A sheet of InSe (+2% uniaxial strain along a shortest lattice vector) was studied in CHGNet 0.3.0 (machine-learned potential), where its strain-induced change in total energy equals 0.705 meV/atom and its uniaxial membrane stress (negative in compression) equals 0.194 N/m.